Ni2RhCr (F222, #22) / r2SCAN (remark: doubtful) / largest Cr–ligand distance in the first coordination shell 2.571 Å
Cr3B4 (Immm, #71), ε_[001] = -2.4%, uniaxial / r2SCAN / largest Cr–ligand distance in the first coordination shell 2.301 Å / mean ε_trans 0.575 %
Cr2Ir (Cmcm) / r2SCAN / largest Cr–ligand distance in the first coordination shell 2.808 Å
Cr2Sc2CSi2 (C2/m, #12), under 16 GPa / r2SCAN / largest Cr–ligand distance in the first coordination shell 1.840 Å / relative change in volume ΔV/V0 -8.280 %
Cr3C2 (Pnma), at 3 GPa / r2SCAN / largest Cr–ligand distance in the first coordination shell 2.099 Å / relative change in volume ΔV/V0 -0.881 %
CrTi6Sb2 (Amm2, #38), under 9 GPa / PBEsol / largest Cr–ligand distance in the first coordination shell 2.390 Å / relative change in volume ΔV/V0 -6.146 %
Au5Cr3 (Cmmm, #65), biaxial ε∥ = -3%, (001) plane / PBEsol (remark: not the ground state) / largest Cr–ligand distance in the first coordination shell 3.168 Å / strain perpendicular to the (001) plane 3.671 %
CrZrSb (Pnma, #62), ε_[010] = -0.8%, uniaxial / r2SCAN / largest Cr–ligand distance in the first coordination shell 3.353 Å / mean ε_trans 0.292 %
MnCr2 (C2/m, #12), biaxial ε∥ = -3%, (010) plane / r2SCAN / largest Cr–ligand distance in the first coordination shell 2.412 Å / strain perpendicular to the (010) plane 2.330 %
Cr3MoNbC2 (Cm, #8), ε_[001] = +2%, uniaxial / r2SCAN / largest Cr–ligand distance in the first coordination shell 2.343 Å / mean ε_trans -0.636 %
Cr4CP3 (C2, #5), under 8 GPa / r2SCAN / largest Cr–ligand distance in the first coordination shell 2.437 Å / relative change in volume ΔV/V0 -5.238 %
FeCrH (Pmma, #51), biaxial ε∥ = +0.75%, (100) plane / r2SCAN / largest Cr–ligand distance in the first coordination shell 1.865 Å / strain perpendicular to the (100) plane -0.448 %
WCrNi (Imma), +2% biaxial strain in the (010) plane / r2SCAN / largest Cr–ligand distance in the first coordination shell 2.397 Å / strain perpendicular to the (010) plane -2.086 %
ZnMgRu2Cr (Pmmn, #59), biaxial ε∥ = +1.5%, (100) plane / r2SCAN / largest Cr–ligand distance in the first coordination shell 3.143 Å / strain perpendicular to the (100) plane -1.236 %
Cr5CsSe8 (C2/m, #12), under 2 GPa / r2SCAN / largest Cr–ligand distance in the first coordination shell 2.644 Å / relative change in volume ΔV/V0 -3.539 %